Simulation summary

Task: estimate the r2SCAN ΔSCF result for substitutional indium next to substitutional nitrogen in diamond-cubic germanium [Fd$\bar{3}$m] (at the measured lattice, charge 0, atom: Ge with 1 N at 2.06 Å and 3 Ge at 2.48 to 2.52 Å, 2.1 Å from the defect) (remark: such values missed their lab check; one k-point can split like atoms by about 0.3 eV; less sure, as charge may have moved towards the hole).
Answer: ΔBE(Ge 2p) vs. defect-free bulk 0.63 eV and final-state contribution to the Ge 2p core-level shift relative to the perfect crystal 0.09 eV

Task: estimate the PBEsol ΔSCF on r2SCAN geometries result for a nitrogen atom occupying an oxygen lattice site next to the hydrogen interstitial in hexagonal germanium dioxide (charge 0, atom: Ge with 3 O at 1.76 Å and 1 N at 1.81 Å, 1.8 Å from the defect) (remark: such values missed their lab check).
Answer: ΔBE(Ge 2p) vs. defect-free bulk -0.23 eV